Computed values

crystal	symmetry	system	theory	remark	calculated band-gap energy [eV]
Ga<sub>3</sub>InBP<sub>5</sub>	R3m, No. 160	(11-20) biaxial strain, ε = -1.5%	DFT (LDA)	doubtful: the gap is so narrow that the bands may be crossed or inverted	0.11
Al<sub>3</sub>AgNi	Cm, No. 8	same cell size and shape as NiAgIr<sub>3</sub>	OFR2	-	0.00